Calculated properties

Sn6TiV6 [P6/mmm]
functional: DFT (r2SCAN)
electrons per atom (filled shells, Ti 3d): 3.0
band centre from the Fermi level (filled shells, Ti 3d): -1.39 eV
electrons per atom (filled shells, V 3d): 4.0
band centre from the Fermi level (filled shells, V 3d): -1.73 eV
electrons per atom (filled shells, Sn 5s): 1.4
band centre from the Fermi level (filled shells, Sn 5s): -7.90 eV

AuCoLa6Rh2 [R3]
functional: DFT (r2SCAN)
field gradient Vzz (Au): -16.3 ×10²¹ V/m²
field gradient's asymmetry (Au): 0.00

AsBa6N [C2/m]
functional: r2SCAN+rVV10
energy above hull: 64 meV/atom
cohesive energy: 3.26 eV/atom
states at Fermi level: 0.17 per eV per atom
unenhanced Sommerfeld coefficient: 3.28 mJ/(mol K²)
density: 4.18 g/cm³

Ge4MnPd3Sr2 [P-4m2]
functional: r2SCAN + spin-orbit coupling
orbital moments (spins along c, Mn): 0.007 μB
orbital moments (spins along a, Mn): 0.009 μB

In3O4P [P63]
functional: DFT (r2SCAN)
computed non-polar reference's band gap: 0.97 eV

Ga3O3(PO4) [R3m], Al on Ga's site, in the growth that favours it most
functional: r2SCAN with HSE06 band edges
formation energy with Fermi level in mid gap: 0.25 eV

AgAuCuMg [P4/nmm], 197Au Mössbauer effect
functional: DFT (r2SCAN)
quadrupole splitting (Au): -1.08 mm/s
field gradient Vzz (Au): -10.2 ×10²¹ V/m²
field gradient's asymmetry (Au): 0.00

Cl2O2U [Pnma], uranium self-interstitial, μi fixed by the host's decomposition phases
functional: r2SCAN with HSE06 band edges
remark: further charges may be stable
formation energy with Fermi level at valence band top (charge +5): -2.36 eV
formation energy with Fermi level at valence band top (charge +3): -2.30 eV
formation energy with Fermi level at valence band top (charge +2): -1.22 eV
formation energy with Fermi level at valence band top (charge +1): 0.63 eV
formation energy with Fermi level at valence band top (charge 0): 2.83 eV

Ni9Pt2Sb [P4/mmm]
functional: r2SCAN + spin-orbit coupling
magnetic anisotropy constant: 0.079 MJ/m³
magnetic anisotropy energy: 0.0089 meV per magnetic atom

CuFeRh2 [Fm-3m]
functional: r2SCAN + spin-orbit coupling
orbital moments (spins along [1 1 −1], Fe): 0.058 μB
orbital moments (spins along [1 1 −1], Rh): 0.033 μB
orbital moments (spins along [1 −1 0], Fe): 0.058 μB
orbital moments (spins along [1 −1 0], Rh): 0.040 μB

In2AsP(110) covered by TaN
functional: DFT (r2SCAN)
interface energy: 0.56 J/m²

CoCuSc2Sn2 [P3m1]
functional: r2SCAN + spin-orbit coupling
magnetic anisotropy constant: 0.16 MJ/m³
magnetic anisotropy energy: 0.11 meV per magnetic atom